Simulation summary

BaCd<sub>2</sub> [Imma], r2SCAN structure, axes a < b < c
functional: r²SCAN + Boltzmann transport with a constant mean free path
remark: this method missed its lab check; the mean Hall coefficient's sign depends on the scattering that is assumed; the bands' parts of the mean Hall coefficient nearly cancel, so unequal scattering could change even its sign
295 K ordinary Hall coeff. (low field, B along a, − for electrons, + for holes): -3.79 ×10⁻¹⁰ m³/C
ordinary R<sub>H</sub> (B ∥ b, B → 0, 295 K): 4.64 ×10⁻¹⁰ m³/C
ordinary weak-field Hall coefficient at 295 K with the field along the c axis (negative for electron-like carriers): -12.1 ×10⁻¹⁰ m³/C
orientationally averaged weak-field ordinary Hall coefficient at 295 K: -3.73 ×10⁻¹⁰ m³/C

bare (0001) face of ruthenium, reaction Hf(NMe2)4 → C8H23HfN4* + H* (by C-H scission; Hf(NMe2)4 = tetrakis(dimethylamido)hafnium) at a full inhibitor layer of (dimethylamino)trimethylsilane (bound by SiMe3(NMe2) → SiC5H14N* + ½ H2; 1.9 per nm²), 1.57 nm² cell, gas at 10 Pa
functional: transition-state theory on r²SCAN+rVV10
remark: not checked against measurements; the inhibitors move aside, over an unknown barrier; with estimated vibrations
Arrhenius activation energy at 250 °C, relative to the adsorbed state: 0.75 eV
log10 of the frequency factor for reaction of the adsorbed molecule in s⁻¹ at 250 °C: 8.6
log10 of the first-order rate constant for reaction of the adsorbed species, in s⁻¹, at 250 °C: 1.4
log10 of the back-reaction rate constant in s⁻¹ at 250 °C: 5.8
log10 of the reactive sticking probability at 250 °C: -12.0